Computed values

At the HSE level, Si on Hf's site next to Zr on Hf's site in monoclinic HfO2 [P21/c] (charge +1, spin 1/2, about C1 symmetry, nucleus: Hf with 7 O at 2.05 to 2.23 Å, 2.18 Å from the atom with the most spin) shows a site spin magnetisation (Voronoi-cell integration) of -0.005 electrons and an integrated d spin density inside the atomic PAW sphere of -0.005 electrons.
At the HSE level, selenium incorporated on the oxygen sublattice in baddeleyite (zirconium dioxide) (charge -1, spin 1/2, on the O site with 3 Zr at a mean 2.09 Å, about C1 symmetry, nucleus: Zr with 7 O at 2.06 to 2.29 Å, 3.13 Å from the atom with the most spin) shows a site spin magnetisation (Voronoi-cell integration) of 0.170 electrons, a Ns↑ − Ns↓ in the atom's PAW sphere of 0.013 electrons, a l = 1 component of the spin population in the atom's PAW sphere of 0.001 electrons, an integrated d spin density inside the atomic PAW sphere of 0.120 electrons and a f component of the site's PAW-sphere spin magnetisation of 0.001 electrons.